First-principles data

Q: What does r2SCAN+rVV10//rev-vdW-DF2 give for CH3C(O)2CHC(C)O(ads) → CH3C(CH)(O)O(ads) + CCO(ads) on Ru(10-11) (remark: not checked against measurements)?
A: The ΔE_rxn (species adsorbed separately) is -0.06 eV.

Q: What does r2SCAN+rVV10 give for the reaction RuO4 → RuO4* (with its Ru=O added across a bond of the surface's Si, which opens) on SiO2 (amorphous, Si-CH3 surface density 4.1/nm²) (in-plane cell area 1.45 nm²) (remark: not checked against measurements; may include the release of crowding strain; one patch of a glass that a learned potential made; the slab may have a lower form)?
A: The ΔEr for forming the adsorbed products from the non-interacting reactants is 0.41 eV.

Task: estimate the optB88-vdW//rev-vdW-DF2 result for the surface reaction cyclo[C(CHCH3)CHCHCHCHCH](ads) → cyclo[C(CHCH2)CHCHCHCHCH](ads) + H(ads) on Mo(111) (remark: not checked against measurements).
Answer: ΔE_rxn (species adsorbed separately) -0.23 eV

Task: estimate the optB88-vdW//r2SCAN+rVV10 result for the reaction SiH(NMe2)3 → Si(NMe2)3* + H* (SiH(NMe2)3 = tris(dimethylamino)silane) at a full inhibitor layer of (dimethylamino)trimethylsilane (bound by SiMe3(NMe2) → SiC5H14N* + ½ H2; 2.0 per nm²) on clean W(110) (in-plane cell area 1.48 nm²) (remark: not checked against measurements; a product has no bond to the surface, and might desorb; other bonds change too).
Answer: ΔEr for forming the adsorbed products from the non-interacting reactants -2.13 eV